Calculated properties

[DFT (r2SCAN)] initially bare Ru(0001), then modified (added H: 1.3 per nm²), recoil ejection of H from the surface, kick along the outward normal to the H atom, which has 3 H-Ru bonds to the surface and is outermost, 0.76 nm² cell at 0 K (remark: this method missed its lab check on differences between elements' cohesive energies): neutral H removal energy at frozen geometry = 2.99 eV
[r2SCAN+rVV10 on r2SCAN geometries] (2×1)-reconstructed Si(100) surface with one H per dimer atom, of which 5.1 per nm² are then replaced with Cl, recoil ejection of SiCl from the surface, T = 0 K, supercell area 1.18 nm², outward normal recoil of the whole SiCl species, with its Si atom 1.93 Å deeper than the topmost atom and 3 Si–Si bonds to the surface (remark: the same calculation in r2SCAN missed its lab check on differences between elements' cohesive energies): frozen-fragment dissociation energy for loss of neutral SiCl = 6.51 eV